{"formula": "Sc3AgZn8", "sg": "P3m1", "xc": "HSE06", "electronic DOS in a window of about ±0.4 eV centered on the Fermi energy [states/eV per atom]": 0.422}
{"formula": "FeRhPd", "sg": "P4/nmm", "case": "(110) surface, 3.8 Å film", "xc": "PBEsol", "remark": "doubtful", "magnetic moment per atom [Bohr magnetons per atom]": 1.37}
{"formula": "Ag2Zn8Ga", "sg": "C2/m", "case": "(100) surface, 20.1 Å film", "xc": "r²SCAN", "surface formation energy [J/m^2]": 1.10}
{"formula": "cubic Y4Sb3Bi", "sg": "Pm-3m", "case": "substitutional Se on the Bi site (Se_Bi), 1 in 4", "xc": "r²SCAN", "calculated HOMO-LUMO gap [eV]": 0.000}
{"formula": "Ba4CaAl5Sn", "sg": "P-6m2", "case": "Zn substituting for Sn, 1 in 4", "xc": "PET-MAD-S 1.6 (machine-learned potential)", "substitutional energy [eV]": 2.11}
{"formula": "cubic Pd", "sg": "Fm-3m", "case": "substitutional Li atom (Li_Pd), 1 in 27", "xc": "HSE06", "remark": "doubtful: it includes the strain energy of another functional's geometry", "substitutional energy [eV]": -1.49}
{"formula": "tetragonal SrMgPd2Ga", "sg": "I-4m2", "case": "neutral Pd-site vacancy (V_Pd), 25-atom cell", "xc": "LDA", "electronic DOS in a window of about ±0.4 eV centered on the Fermi energy [states/eV per atom]": 0.466}
{"formula": "monoclinic Nb3ReSe8", "sg": "Cm", "case": "two-dimensional crystal, 2 layers", "xc": "vdW-DF-cx", "electronic DOS in a window of about ±0.2 eV centered on the Fermi energy [states/eV per atom]": 0.573, "largest local spin magnetic moment μ_spin [Bohr magnetons]": 0.018}
{"formula": "Ga3NAs2", "sg": "C2221", "case": "neutral Ga vacancy (next to 1 N), 24-atom cell, from the pure elements", "xc": "r²SCAN", "defect formation energy [eV]": 2.79}
{"formula": "tetragonal NbW", "sg": "P4/nmm", "case": "neutral Nb on the W site (Nb_W), 32-atom cell, W-rich", "xc": "MACE-MPA-0 (machine-learned potential)", "defect formation energy [eV]": 0.11}
{"formula": "monoclinic TaWMo3S10", "sg": "Cm", "xc": "r2SCAN+D3(BJ)", "ΔHf [eV/atom]": -1.09}
{"formula": "orthorhombic Ca2MgNi2", "sg": "Immm", "case": "(1 0 0)-oriented surface, 8.3 Å film", "xc": "WC", "electronic DOS in a window of about ±0.2 eV centered on the Fermi energy [states/eV per atom]": 0.587}
{"formula": "tetragonal Fr2PtH2", "sg": "I4/mmm", "case": "(1 0 0)-oriented surface, 8.8 Å film", "xc": "r²SCAN", "height difference between the highest and lowest nuclei in the film [Å]": 7.305, "minimum atomic pair distance r_min [Å]": 1.660}
{"formula": "monoclinic YScC3N6", "sg": "Cm", "xc": "PBEsol", "conduction-band effective mass [m_e]": 0.88}
{"formula": "rhombohedral Ta6Zn7", "sg": "R-3m", "case": "(10-11)-oriented surface, 8.5 Å film", "xc": "PBEsol", "electronic DOS in a window of about ±0.2 eV centered on the Fermi energy [states/eV per atom]": 0.916}
{"formula": "Ta4NbV3W4Mo4", "sg": "Amm2", "xc": "r²SCAN", "calculated band-gap energy [eV]": 0.00}
{"formula": "tetragonal Y2RuIr3Ga4", "sg": "P-4m2", "xc": "HSE06", "electronic DOS in a window of about ±0.4 eV centered on the Fermi energy [states/eV per atom]": 0.369}
{"formula": "tetragonal Fe3CoPt4", "sg": "P4/mmm", "case": "(1 1 0)-oriented surface, 5.7 Å film", "xc": "HSE06", "remark": "doubtful: the cells may be in different spin or electronic states, so their differences needn't come from the stated change", "electronic DOS in a window of about ±0.2 eV centered on the Fermi energy [states/eV per atom]": 0.332, "spin polarization ratio near the Fermi energy [%]": -28.30, "largest local spin magnetic moment μ_spin [Bohr magnetons]": 3.699}
{"formula": "tetragonal Pb2Ca2SbBiS", "sg": "I4mm", "xc": "r²SCAN", "average volume per atom [A^3/atom]": 32.4}
{"formula": "tetragonal Ti2Ni12AlGa", "sg": "I4/mmm", "xc": "HSE06", "ΔHf [eV/atom]": -0.39}
{"formula": "tetragonal Nb4O5", "sg": "P4_2/nmc", "xc": "HSEsol", "remark": "doubtful: a missing or small moment may come from starting with too little spin, or none", "electronic DOS in a window of about ±0.4 eV centered on the Fermi energy [states/eV per atom]": 0.164}
{"formula": "trigonal SrLaIr2Ga2", "sg": "P-3m1", "case": "(11-20)-oriented surface, 8.6 Å film", "xc": "PBEsol", "E_vac − EF [eV]": 3.19}
{"formula": "rhombohedral Sc2IrNi3", "sg": "R-3m", "case": "neutral Ir-site vacancy (V_Ir), 24-atom cell", "xc": "LDA", "electronic DOS in a window of about ±0.4 eV centered on the Fermi energy [states/eV per atom]": 0.899}
{"formula": "Ru3Rh", "sg": "Imm2", "case": "(100) surface, 6.7 Å film", "xc": "r2SCAN+SOC", "electronic DOS in a window of about ±0.2 eV centered on the Fermi energy [states/eV per atom]": 1.231}